## WSeTe, freestanding sheet, +2.4% biaxial strain in its plane
Stillinger-Weber (force field) results
minimum optical phonon frequency ω_min at the Γ point (imaginary modes negative): 130.1 cm⁻¹

## FeCo (space group Pm-3m), on the lattice of TiCo
GGA-PBE results
magnetization M: 2.36 Bohr magnetons per atom
experiment: unstrained FeCo (Pm-3m): saturation moment per atom 2.4 μB (nearly complete atomic order)

## In2Ga2AsSb3 (space group Pm, monoclinic)
MACE-MPA-0 (machine-learned potential) results
minimum optical phonon frequency ω_min at the Γ point (imaginary modes negative): 35.31 cm⁻¹

## Ge11Si (space group P3m1, trigonal)
GGA-PBE results
K0: 61 GPa

## GaAl2Sb3 (space group I-4m2)
r²SCAN results
elastic stiffness c13: 39.37 GPa
elastic stiffness c33: 85.00 GPa
elastic stiffness c44: 41.68 GPa
Poisson's ratio (Hill): 0.250
hardness (Vickers, empirical estimate): 5.007 GPa
speed of sound (longitudinal, polycrystalline): 4.644 km/s

## NbTaK2O6 (space group P4mm, tetragonal), +1% biaxial strain in the (001) plane
GGA-PBE results
remark: doubtful
directional harmonic mean hole mass ⟨1/mh*⟩⁻¹: 1.562 m_0

## GaInN2 (space group Pmc2_1, orthorhombic), +0.75% uniaxial strain along [010]
GFN1-xTB (tight binding) results
average volume per atom: 14.9 A^3/atom

## MoWS3Se (space group P3m1, trigonal), +2% biaxial strain in the (0001) plane
PBE+D3(BJ) results
average volume per atom: 18.5 A^3/atom

## BiPb2TaO6 (space group Fm-3m)
RPBE results
electron effective mass: 0.35 m_0

## h-BN (space group P63/mmc), -1.5% biaxial strain in the (0001) plane
rev-vdW-DF2 results
cell length a: 2.472 angstrom
c lattice constant: 6.531 angstrom
ρ: 2.384 g/cm^3
average nearest-neighbour interatomic distance: 1.427 angstrom
shortest N nearest-neighbour distance: 1.427 angstrom
longest N bond length in the first coordination shell: 1.427 angstrom
experiment: unstrained BN (hexagonal (layered), P63/mmc): a = 2.504, c = 6.661 Å; unstrained BN (hexagonal, P63/mmc): density 2.3 g/cm³

## Ga2InSc2N5 (space group Immm, orthorhombic)
GGA-PBEsol results
remark: doubtful
directional harmonic mean hole mass ⟨1/mh*⟩⁻¹: 0.472 m_0

## laitakarite (Bi4Se3), +3% biaxial strain in the (11-20) plane
PET-OMat-S+D3(BJ) (machine-learned potential) results
elastic strain energy: 10.03 meV per atom
average in-plane normal stress (+ tensile, − compressive): 1.767 GPa